Computed values

Calculations on LuNi5 [P6/mmm] with PBE yield a net magnetic moment μ of 0.27 μB per atom.
Calculations on KLiP<sub>2</sub>O<sub>6</sub> [P2<sub>1</sub>] with r²SCAN yield a net magnetic moment μ of 0.00 μB per atom.
Calculations on LiMnTiO4 [C2/m] with r2SCAN+U yield a net magnetic moment μ of 0.00 μB per atom.
With r2SCAN+rVV10, we obtain for LiHS [Ama2] a net magnetic moment μ of 0.00 μB per atom.